Computed values

Calculations on the Sc_Ga–Mn_Ga complex in wurtzite GaN (space group P6₃mc) (charge +2, spin 1, about Cs symmetry, nucleus: Mn with 4 N at 1.78 to 1.81 Å, part of the defect and with the most spin) with HSE06 hybrid DFT (remark: transition-metal guests' couplings missed their lab check; the orbital term is left out, and may be large) yield a ⁵⁵Mn isotropic hyperfine coupling constant of -72.7 MHz and a ⁵⁵Mn anisotropic hyperfine coupling b (A∥ = a + 2b) of -6.06 MHz.
Calculations on decomposition of adsorbed CC(O)O to adsorbed CO₂ and adsorbed atomic carbon on the Pt(111) surface with rev-vdW-DF2 (remark: this method missed its lab check) yield an activation energy from the adsorbed reactant of 0.47 eV.
Calculations on an adatom of Si on free-standing monolayer MoSi2N4 with HSE06 hybrid DFT (remark: such values missed their lab check) yield an ε(+/0) − Ev of 0.77 eV, an Ec − ε(+/0) of 1.52 eV, an ε(+1/0) vs. vacuum of -5.03 eV, an ε(0/-) − Ev of 2.38 eV, an Ec − ε(0/-) of -0.10 eV and an ε(0/-1) vs. vacuum of -3.41 eV.
With r2SCAN+rVV10, we obtain for CH₄ adsorption on GaAs(110) bearing Ga–OH and As–H terminations, one per top atom (coverage 0.74 per nm², intact) (remark: the surface is metastable, as it has a lower form) an adsorbate charge state from Bader charge analysis (net charge, electron gain negative) of 0.00 e and a vacuum level shift ΔE_vac due to adsorption of -0.07 eV.
Calculations on a surface Si atom (bonded to Cl, Si and 2 Ge, and to N of the adsorbate; 1.7 Å below the adsorbate-free surface's top heavy atom) beside intact adsorbed Hf(NMe2)4 on Si₀.₅Ge₀.₅(100)-2×1 with 1 ML of Cl (one on every dimer atom) (coverage 0.82 per nm²) with r2SCAN on r2SCAN+rVV10 geometries (remark: one random arrangement of the alloy; at best metastable, as a reacted form is lower) yield a ground-state q_Bader(Si) of 1.19 e.
With DFT (PBEsol), we obtain for randomly distributed substitutional Ge on Ru sites in Ru (space group P6₃/mmc) (3.1 per 100 lattice sites) a Fermi-level DOS per atom of 0.80 states/(eV atom).
Calculations on SiH₃Cl* dissociation to SiH₃* + Cl* on the Ni/Si termination of NiSi(111), EtCp-precovered at 1.9 nm⁻² (1.54 nm² cell) with r2SCAN+rVV10//rev-vdW-DF2 (remark: the same calculation in rev-vdW-DF2 missed its lab check on clean surfaces' barriers; the clean surface was searched harder than the layer; it binds differently on the clean surface; the clean surface's cell may differ in width) yield a change in transition-state energy from the clean surface, with both energies relative to the gas of -0.55 eV.
With r2SCAN+rVV10, we obtain for the band of the bend of OH bonded to Ir and Si (one mode per cell) at the reacting site after the step O-H* + Ir(EtCp)(cod) → O-Ir(cod)* + EtCpH (cod = 1,5-cyclooctadiene) on α-cristobalite SiO2(101) with 4.9 single silanols per nm² (1.6 nm² cell) (remark: the product may have lower forms) a band composition (share of the assigned motion) of 58 %.